| formula | space group | system | theory | remark | result | measured |
|---|---|---|---|---|---|---|
| Sn2Si3C5 | R3m | - | MACE-MPA-0 (machine-learned potential) | - | B_0 100 GPa | - |
| NaGaSeTe | - | two-dimensional crystal, on the lattice of InGaSeTe | DFT-PBEsol | doubtful | work function φ 4.67 eV | - |
| tetragonal ordered Ba₀.₅Sr₀.₅HfO₃ | #123 | +2% biaxial strain in the (100) plane | SevenNet-0 (machine-learned potential) | - | volume per atom 14.9 Å³/atom | - |
| monoclinic GeCSi₂O₈ | #5 | - | MS2 | - | m_h* (harmonic average over directions) 2.542 m_0 | - |
| orthorhombic Ti₂N₂O | #36 | -3% uniaxial strain along [100] | DFT-PBE | - | energy relative to the unstrained structure 4.927 meV atom⁻¹; σ (uniaxial, tension positive) -2.990 GPa | - |
| monoclinic Zr₂N₂O | #9 | - | DFT-PBE | - | m_h* (harmonic average over directions) 1.143 m_0 | - |
| orthorhombic Li₂Si₂O₅ | #37 | +1% biaxial strain in the (001) plane | GLLB-SC | - | calculated energy gap 9.21 eV | - |
| ordered Hf₀.₅Zr₀.₅SSe | - | two-dimensional crystal, +2% biaxial strain in its plane | DFT-PBEsol | - | ionization potential 6.04 eV | - |
| cubic KF | #225 | +2.4% biaxial strain in the (001) plane | MACE-MPA-0 (machine-learned potential) | - | wavenumber of the lowest-lying optical phonon at the Brillouin zone centre (negative if imaginary) 134.7 cm^-1 | - |
| CsKSn2Br6 | P4/mmm | - | DFT-PBEsol | - | calculated minimum direct band gap 0.248 eV | - |
| trigonal PbCd₅Se₆ | #156 | +2.4% biaxial strain in the (0001) plane, other dimensions held | HSE06@PBE | - | calculated energy gap 1.21 eV | - |
| MgZn | R-3m | - | DFT (LDA) | - | calculated energy gap 0.00 eV | MgZn (phase not stated): band gap 0 eV (metallic, no gap) |
| trigonal ordered CuGa₀.₅Al₀.₅O₂ | #164 | +2.4% biaxial strain in the (0001) plane | DFT-HSE06 | - | calculated minimum direct band gap 4.196 eV | - |
| trigonal Co₂Ag₂AlAs | #156 | +3% uniaxial strain along [0001] | PET-OMat-S (machine-learned potential) | - | volume per atom 15.5 Å³/atom | - |
| SnPbSi2Ge4 | Fmm2 | - | DFT-PBEsol | - | density of states within about 0.2 eV of the Fermi energy 0.041 states/eV per atom | - |
| hexagonal InI₃O₉ | #173 | - | SevenNet-0 (machine-learned potential) | - | formation enthalpy -0.65 eV per atom | - |
| W4S3Se5 | Cm | - | DFT (LDA) | - | m_h* (harmonic average over directions) 0.735 m_0 | - |
| rhombohedral NaCrSe₂ | #166 | +1.5% uniaxial strain along [1-100] | DFT (LDA) | doubtful | electron band mass 0.35 m_0 | - |
| Na2MnZnSb2 | P-4m2 | +3% biaxial strain in the (001) plane, other dimensions held | DFT-PBE | - | maximum atom-resolved spin moment 3.874 μ_B; energy relative to the unstrained structure 9.512 meV atom⁻¹; mean in-plane stress (negative in compression) 1.997 GPa | - |
| ZrTaSi2 | Cmmm | - | PET-MAD-S 1.6 (machine-learned potential) | - | volume per atom 17.0 Å³/atom | - |
| ordered Sn₀.₇₅Ge₀.₂₅S₀.₂₅Se₀.₅Te₀.₂₅ | - | two-dimensional crystal | PBE+rVV10L | doubtful | ionization potential 4.51 eV | - |
| hexagonal ordered W₀.₅Mo₀.₅Co₃ | #187 | -0.8% biaxial strain in the (11-20) plane | DFT-PBE | - | density of states within about 0.2 eV of the Fermi energy 0.707 states/eV per atom; spin polarization around the Fermi energy -16.53 %; maximum atom-resolved spin moment 0.379 μ_B; energy relative to the unstrained structure 2.613 meV atom⁻¹; mean in-plane stress (negative in compression) -4.263 GPa | - |
| cubic Sc₃AuN | #221 | - | DFT (LDA) | - | volume per atom 15.9 Å³/atom | - |
| hexagonal Cr₄AlSnC₂ | #187 | - | revTPSS | - | density of states within about 0.2 eV of the Fermi energy 0.881 states/eV per atom; spin polarization around the Fermi energy -14.77 %; maximum atom-resolved spin moment 0.778 μ_B | - |